[r²SCAN+rVV10] ZrO2 with the monoclinic P21/c structure and dual cation substitution by Al (12.5%) and W (6.25%), stress-free, Zr26Al4W2O64 SQS supercell, one configuration: theoretical density = 5.864 g/cm3, effective infrared-active mode frequency = 322 cm-1
[r²SCAN with HSE06 band edges] hexagonal GaN, point defect Ag(Ga) (remark: less sure for a partly filled d or f shell; may be too deep; the host's gap may be too narrow): (0/+) charge transition level above the VBM = 0.85 eV, donor ionization energy (0/+) = 2.37 eV
[optB88-vdW//rev-vdW-DF2] CH2CCH adsorbed on Cu(111) (remark: the same calculation in rev-vdW-DF2 missed its lab check): formation energy relative to CH4(g) and H2(g) = 4.47 eV
[RPBE//rev-vdW-DF2] the reaction CH3CHCH* → CH2CHCH* + H* on Si-terminated tetragonal MoSi2(112): activation energy (E_a) relative to the adsorbed reactant state = 1.02 eV
[transition-state theory with Eckart tunneling on ωB97M-V//ωB97X-D3(BJ)] homogeneous gas reaction in which GeCl4 and Zn(C2H5)2 swap ligands to yield GeCl3CH2CH3 and Zn(C2H5)Cl (remark: not checked against measurements): decadic logarithm of the fraction of reactive collisions in the infinite-pressure limit at 100 °C = -15.0, decadic logarithm of the fraction of reactive collisions in the infinite-pressure limit at 200 °C = -13.1, decadic logarithm of the fraction of reactive collisions in the infinite-pressure limit at 300 °C = -11.9, decadic logarithm of the fraction of reactive collisions in the infinite-pressure limit at 400 °C = -11.0
[B2GP-PLYP-D3(BJ)//ωB97X-D3(BJ)] gas-phase ion-pair formation e⁻ + TaF5(thf) → TaF4(thf)⁺ + F⁻ + e⁻, thf: tetrahydrofuran (remark: not checked against measurements): 0 K thermochemical threshold energy = 8.97 eV
[PBEsol] antipolar orthorhombic (Pbca) ZrO2 with Ce on 6.25% of the cation sites, with the dopants filling adjacent cation planes in turn, normal to the polar phase's c axis, relaxed lattice, Zr30Ce2O64 simulation cell: shortest pseudocubic lattice parameter = 5.053 Å, intermediate pseudocubic lattice constant = 5.095 Å, longest pseudocubic lattice parameter = 5.265 Å
[r²SCAN with a full core hole] amorphous In-Ga-Zn oxide (In:Ga:Zn = 3:1:1), mean spectrum of 8 random O atoms, defect-free, quenched sample 3, 1 eV broadening, energy scale calibrated to ZnO's measured peak (remark: such values missed their lab check; a learned potential made the glass): O K-edge onset energy (σ = 0.25 Mb) = 531.85 eV, spectral centroid E_c of the oxygen K-edge absorption in the range 528 to 548 eV = 538.46 eV, O K-edge XAS peak position (1st of 2 peaks) = 533.6 eV, O K-edge photoabsorption peak location (no. 2 of 2) = 538.5 eV
[CCSD(T)//ωB97X-D3(BJ)] gas-phase electron-impact dissociative ionization ZrCl(NH2)3 + e⁻ → Cl⁺ + Zr(NH2)3 + 2e⁻ (remark: not checked against measurements): 0 K thermochemical threshold energy = 18.12 eV
[LC-ωPBE-D3(BJ)/SMD//B3LYP-D4] the aqueous cleavage of the Si-Cl bond of Si(OSiH3)3-Cl (a cluster model of SiO2 with leftover Cl) by water (helped by HF), 3 further explicit waters, etchant at 1 mol/L, associative path (remark: this method missed its lab check): Gibbs free energy of the reactant complex relative to the separated reactants at 25 °C = 34.5 kJ/mol, ΔG‡(TS1) vs. separated reactants (Si–O formation, 25 °C) = 61.1 kJ/mol, Gibbs free energy of the intermediate (adduct) relative to the separated reactants at 25 °C = 54.5 kJ/mol, G_rel of the product complex (25 °C, reference: infinitely separated reactants) = 4.3 kJ/mol
[r²SCAN] amorphous In-Ga-Zn oxide (In:Ga:Zn = 2:1:1), O atom (bonded to 2 In and 1 Zn; 3.82 Å from the defect) at an O vacancy holding one H (charge +1; as H on metal; the missing O was bonded to 2 In, 1 Ga and 1 Zn; nearest metals In at 2.1 Å, Zn at 2.2 Å, In at 2.2 Å, Ga at 2.5 Å and Zn at 3.0 Å) (remark: not checked against measurements; a learned potential made the glass; without the cell's charged background, about 0.2 eV higher per unit of positive charge; with the core hole its sign may differ): initial-state contribution to the O 1s binding energy shift from the average over O atoms in the defect-free film = -0.17 eV, initial-state contribution to the O 1s binding energy shift, referenced to the same atom with no defect present = 0.23 eV
[RPBE//rev-vdW-DF2] adsorbed CH3CH2C on Co(0001) (remark: the same calculation in rev-vdW-DF2 missed its lab check): formation energy relative to CH4(g) and H2(g) = 2.90 eV
[a collision-limit estimate on ωB97M(2)//PBE0-D3(BJ)] gas-phase reaction HfCl4 → HfCl3 + Cl (remark: not checked against measurements): upper-bound log10 k(p→∞) at 200 °C, with k in s⁻¹ = -38.1, upper-bound log10 k(p→∞) at 300 °C, with k in s⁻¹ = -28.5, upper-bound log10 k(p→∞) at 400 °C, with k in s⁻¹ = -21.7
[PBEsol (partly with r²SCAN force constants) + T-matrix and Boltzmann transport] 4H-SiC, point defect Al(C), 4H phase, h site of the C sublattice, +1 charge state, spin moment 2 μ_B, excluding scattering by free carriers, isotropic average (remark: the same calculation in r2SCAN missed its lab check on dopants that give free carriers; the defect's scattering is probably a little low; leaves out scattering by the defect's spin or reorientation; from a small supercell, whose images affect the defect strongly; sensitive to a small gap between the defect's levels): κ_lat(300 K) at a defect concentration of 1×10¹⁷ cm⁻³ = 421 W/mK, lattice thermal conductivity κ_L (300 K, 1e18 defects/cm³) = 391 W/mK, lattice thermal conductivity at 300 K for a defect concentration of 1 × 10¹⁹ cm⁻³ = 286 W/mK, κ_L at 300 K with 1 × 10²⁰ defects/cm³ = 139 W/mK
[PBEsol on HSE06 geometries] diamond cubic Si (Fd-3m), Ge on Si's site next to interstitial Co, charge +1, spin 1, about C2v symmetry, nucleus: Si with 3 Si at 2.35 to 2.39 Å, 1 Ge at 2.43 Å and 1 Co at 2.44 Å, 2.44 Å from the atom with the most spin, mean of 2 alike (remark: the isotropic part lacks core polarization): isotropic hyperfine interaction with the ²⁹Si nucleus = -4.30 MHz, A_dip(²⁹Si) (A∥ = A_iso + 2A_dip) = 2.05 MHz
[r²SCAN+rVV10] BH3 on an isolated monolayer of MoS2, non-dissociative adsorption, θ = 0.72 nm⁻² (remark: not checked against measurements; counts from the monomer, though the vapour can be largely dimers): E_ad (negative values indicate attraction to the surface) = -0.80 eV